Computed values

Crystal	Symmetry	Case	Theory	Remark	Result
alpha-Ta<sub>2</sub>C	-	(11-20) plane strained biaxially by -0.8%	SCAN+rVV10	doubtful	mean Fermi speed 4.533 10⁵ m/s
TaPd	P4/nmm	+1.6% uniaxial strain along [100]	MS-B86bl	-	DOS near E<sub>F</sub> (about ±0.2 eV) 0.523 states/eV per atom; mean Fermi speed 4.636 10⁵ m/s; elastic strain energy 1.487 meV/atom; σ<sub>uniaxial</sub> (tensile > 0) 1.734 GPa
NaRbI<sub>2</sub>O<sub>6</sub>	Pm, no. 6	-	PBEsol	-	atomic volume 17.5 Å3/atom
La2PtAl3	R-3m	-	r2SCAN	without LO-TO splitting	highest phonon wavenumber at q = 0 (without LO–TO splitting) 308 cm⁻¹
PdRuTi<sub>4</sub>	P4/mmm, no. 123	-	PBEsol	-	atomic volume 15.1 Å3/atom
CaTl2Br4	C2/m	-	SevenNet-l3i5 (machine-learned potential)	-	atomic volume 36.0 Å3/atom
AlRu	P4/mmm, no. 123	-	HSE06	-	DOS near E<sub>F</sub> (about ±0.4 eV) 0.635 states/eV per atom
VScO<sub>4</sub>	Cmcm, no. 63	-	r²SCAN+D3(BJ)	-	formation energy from the elements -3.13 eV per atom
Ba<sub>3</sub>Sb<sub>2</sub>O<sub>8</sub>	R-3m, no. 166	(0001) plane strained biaxially by -2.4%	PET-OMat-S (machine-learned potential)	-	lowest q = 0 optical phonon frequency ν<sub>opt</sub> (minus sign if imaginary) -42.87 cm⁻¹
Al<sub>2</sub>AgNiRu	I4mm, no. 107	(001) biaxial strain, ε<sub>∥</sub> = +2.25%, ε<sub>⊥</sub> = 0	r2SCAN	-	ρ<sub>ph</sub>(300 K) in the ab plane 11.13 μΩ cm; ρ<sub>c</sub> (phonon-limited, 300 K) 15.04 μΩ cm; electron-phonon coupling constant λ 0.226; electronic mean free path ℓ at room temperature 11.97 nm
AgCsS	P6<sub>3</sub>/mmc, no. 194	-	PBEsol+D3(BJ)	without LO-TO splitting	highest phonon wavenumber at q = 0 (without LO–TO splitting) 238 cm⁻¹
Y<sub>3</sub>LaO<sub>4</sub>F<sub>4</sub>	I4mm, no. 107	-	SCAN+rVV10	-	reciprocal of the direction-averaged inverse hole effective mass 2.385 m_e